Simulation summary

gold indium sulfide (AuInS2) (P63/mmc, no. 194) was studied in r2SCAN, where its lattice thermal conductivity along a at 300 K by the Boltzmann equation in r2SCAN equals 5.58 W/(m K), its lattice thermal conductivity along b at 300 K by the Boltzmann equation in r2SCAN equals 5.58 W/(m K), its lattice thermal conductivity along c at 300 K by the Boltzmann equation in r2SCAN equals 13.09 W/(m K), its free path beyond which half of the heat is carried at 300 K by the Boltzmann equation in r2SCAN equals 66.1 nm, its mean lattice thermal conductivity with one isotope of each element at 300 K by the Boltzmann equation in r2SCAN equals 8.12 W/(m K) and its share of the heat-carrying phonons' scattering that is by four-phonon collisions at 300 K by the Boltzmann equation in r2SCAN equals 11.1 %.

Within DD-r2SCANH, scandium titanium oxide (Sc2Ti2O7) (Fd-3m, no. 227) is found to have a calculated band gap of 4.31 eV.

Within r2SCAN, intermetallic Y3Ru2Cu (P4/mmm, no. 123) is found to have a net magnetic moment of 0.00 μB per atom.

Within Boltzmann equation in r2SCAN+rVV10, with Pd's mass set to 72.6, Ca2Pd3O8 (C2/m) (temperature: 300, mass of: Pd, mass: 72.6) is found to have a share of the lattice thermal conductivity that is tunnelling between modes at 300 K by the Boltzmann equation in r2SCAN, with one element's mass changed of 1.34 %, a share of the heat-carrying phonons' scattering that is by four-phonon collisions at 300 K by the Boltzmann equation in r2SCAN, with one element's mass changed of 3.4 %, a free path beyond which half of the heat is carried at 300 K by the Boltzmann equation in r2SCAN, with one element's mass changed of 67.5 nm, a lattice thermal conductivity along a at 300 K by the Boltzmann equation in r2SCAN, with one element's mass changed of 12.86 W/(m K), a lattice thermal conductivity along b at 300 K by the Boltzmann equation in r2SCAN, with one element's mass changed of 21.17 W/(m K) and a lattice thermal conductivity along c at 300 K by the Boltzmann equation in r2SCAN, with one element's mass changed of 20.95 W/(m K).

Within r2SCAN, Ca3Al3SbSi2O14 (P321) is found to have a volume of 11.9 Å³ per atom.

Within r2SCAN, calcium magnesium telluride (Ca3MgTe4) (R-3m, no. 166) is found to have a density of 4.40 g/cm³, an energy above competing phases of 31 meV/atom and a cohesive energy of 3.81 eV/atom.

InSbS (Pnma, no. 62) was studied in HSE06, where its calculated band gap equals 1.68 eV.

Within phonons at Γ and the response to a field (r2SCAN), magnesium zinc nitride (Mg8ZnN6) (P63/mcm, no. 193) is found to have a static permittivity, as AMSET was given it of 13.6 and a polar phonon's effective energy of 64 meV.

Within strained cells' levels (r2SCAN, without spin-orbit coupling), tetragonal LaVO4 is found to have an electrons' deformation potential of 0.9 eV.

Within r2SCAN, Hf3MoN6 (Cmc21) is found to have a formation energy of -1.41 eV per atom.

Within r2SCAN, thallium gallium chloride (TlGaCl4) (Pnma, no. 62) is found to have a net magnetic moment of 0.00 μB per atom.

Within r2SCAN, intermetallic HoIn2 (Cmmm, no. 65) is found to have a phonon-limited resistivity at 300 K along the best direction in r2SCAN of 16.94 μΩ cm.